Calculated properties

MnPdTeO6 (P-31c), at 300 K by r2SCAN+U => κL,a 16 W m-1 K-1, b-axis lattice thermal conductivity 16 W m-1 K-1, c-axis lattice thermal conductivity 5.9 W m-1 K-1
monoclinic ZnSnSbAs (Cc), electrons as charge carriers by HSE06+SOC => S at carrier concentration 1e+18 cm⁻³ and T = 300 K -116 μV/K, S at carrier concentration 1e+19 cm⁻³ and T = 300 K -73 μV/K, S at carrier concentration 1e+20 cm⁻³ and T = 300 K -65 μV/K
iridarsenite (IrAs2) by HSE => high-frequency relative permittivity 16.5, index of refraction 4.07, n_max − n_min 0.168, R (below Eg) 0.366, optical polarizability 10.6 Å³ per formula unit
CrNb2O6 (C2/c) by r2SCAN+U => average phonon frequency of the Cr atoms 235 cm⁻¹, average phonon frequency of the Nb atoms 248 cm⁻¹, average phonon frequency of the O atoms 436 cm⁻¹
tetragonal SrMgAsF (P4/nmm) by r²SCAN => single-axis rms displacement u_rms (Sr, 0 K) 0.044 Å, single-axis rms displacement u_rms (Mg, 0 K) 0.056 Å, single-axis rms displacement u_rms (As, 0 K) 0.043 Å, single-axis rms displacement u_rms (F, 0 K) 0.064 Å
monoclinic Y2O2(SO4) (C2/c) by r²SCAN => vibrational contribution to the free energy at 50 K 83 meV per atom, vibrational contribution to the free energy at 100 K 81 meV per atom, vibrational contribution to the free energy at 200 K 73 meV per atom, vibrational contribution to the free energy at 298 K 58 meV per atom, vibrational contribution to the free energy at 600 K -21 meV per atom, vibrational contribution to the free energy at 1000 K -178 meV per atom
Ca(OH)2 (C2/c), holes by r2SCAN+SOC => S at carrier concentration 1e+18 cm⁻³ and T = 900 K 848 μV/K, S at carrier concentration 1e+19 cm⁻³ and T = 900 K 650 μV/K, S at carrier concentration 1e+20 cm⁻³ and T = 900 K 452 μV/K, S at carrier concentration 1e+21 cm⁻³ and T = 900 K 258 μV/K
rhombohedral CrSiSe3 (R-3) by r2SCAN+rVV10 and PBEsol+U => high-frequency relative permittivity 10.4, ionic dielectric constant ε_ion 1.48, index of refraction 3.23, n_max − n_min 0.895, R (below Eg) 0.278, optical polarizability 19.9 Å³ per formula unit
rhombohedral LiNO3 (R-3c), electrons as charge carriers by r2SCAN+SOC => S at carrier concentration 1e+18 cm⁻³ and T = 900 K -832 μV/K, S at carrier concentration 1e+19 cm⁻³ and T = 900 K -634 μV/K, S at carrier concentration 1e+20 cm⁻³ and T = 900 K -435 μV/K, S at carrier concentration 1e+21 cm⁻³ and T = 900 K -239 μV/K
trigonal TlPt2S3 (P-3m1), for T = 600 K by r²SCAN => median group velocity vg of the heat carriers in the most thermally resistive direction 0.73 km s⁻¹, median phonon lifetime (heat-carrying modes, minimum-κ direction) 10 ps
tetragonal TiNbO4 (I4_1md) by PBEsol+U => second-order elastic constant C11 440 GPa, second-order elastic constant C12 31.1 GPa, second-order elastic constant C13 147 GPa, second-order elastic constant C33 337 GPa, second-order elastic constant C44 85.5 GPa, second-order elastic constant C66 37.0 GPa
I-Cu2WSe4 by r2SCAN+SOC (remark: The undoped crystal's own electrons and holes change the coefficient by 10 μV/K or more up to 10¹⁸ per cm³ at 900 K, and the second set's often at heavier doping and lower temperature too. Those values hang on the gap, and on giving electrons and holes the same relaxation time. r2SCAN usually makes a gap too narrow. HSE06 gives these bands a gap of 1.89 eV) => intrinsic S at T = 900 K (DOS scattering model) 654 μV/K